Calculated properties

Task: estimate the LAK on r2SCAN geometries result for AlN (P63mc) with C on 2.78% of the Al sites (1.3×10²¹ cm⁻³) (periodic array of neutral dopants, at the undoped r2SCAN lattice, site symmetry m, no spin-orbit coupling) (remark: not checked against measurements).
Answer: calculated mean energy of the majority-spin C p level in the gap (above the valence band edge) 2.75 eV, calculated bottom of the majority-spin C p level in the gap (above the valence band edge) 2.67 eV, calculated top of the majority-spin C p level in the gap (above the valence band edge) 2.79 eV, filling of the majority-spin C p level in the gap 100 % and share on C of the majority-spin C p level in the gap 50 %